With LDA on r²SCAN+rVV10 geometries, we obtain for an unsupported (100) nanosheet comprising 6 cationic layers of c-ZrO2 (Fm-3m) (H2O coverage of 2 per 26 Å² on each side) (remark: the same calculation in r2SCAN+rVV10 missed its lab check; the film left that phase as it relaxed, and what it became depends on the search; the bare film was held to its symmetry) a reaction energy per H2O taken up by the bare film (negative if exothermic) of -2.697 eV.

Calculations on an unsupported 5-cation-layer Hf0.5Zr0.5O2 (101) slab cleaved from the tetragonal P42/nmc phase (1 HF adsorbed on each side of the slab per 45 Å² cell, Hf and Zr on alternating planes, indexed to a 3.6 × 3.6 × 5.2 Å bulk cell) with r²SCAN on r²SCAN+rVV10 geometries (remark: not checked against measurements; the bare film is only metastable) yield a reaction energy per HF taken up by the bare film (negative if exothermic) of -2.344 eV.

Calculations on an unsupported 8-cation-layer (101) slab cleaved from ferroelectric o-HfO2 (Pca21) (polar c axis, 1×2 supercell, 3 OH⁻ adsorbed on the positive surface and as many H⁺ on the negative surface per 73 Å² cell) with LDA on r²SCAN+rVV10 geometries (remark: not checked against measurements; includes the effect of the field from its faces' net charge; the bare film is only metastable) yield a reaction energy relative to the bare film per pair of charges added to the surfaces, with uptake of H2O (negative if favorable) of -2.920 eV.